Ba$_3$Sr$_3$As$_2$PBr$_3$ (#8), (010) biaxial strain, ε = +3.6%
functional: r2SCAN
strain energy: 14.96 meV atom⁻¹
⟨σ$_∥$⟩ (tension positive): 1.767 GPa

ordered Ga$_{0.75}$Al$_{0.25}$P (#115), (001) biaxial strain, ε = -1.5%
functional: r2SCAN
strain energy: 4.509 meV atom⁻¹
⟨σ$_∥$⟩ (tension positive): -2.340 GPa

potassium metatantalate (#221), (110) biaxial strain, ε = +0.75%
functional: r2SCAN
strain energy: 1.698 meV atom⁻¹
⟨σ$_∥$⟩ (tension positive): 3.081 GPa

Bi$_2$S$_2$Se (#166), [1-100] axis strained uniaxially by +1.6%
functional: r2SCAN+D3(BJ)
strain energy: 1.468 meV atom⁻¹
applied uniaxial stress (σ > 0 for tension): 1.105 GPa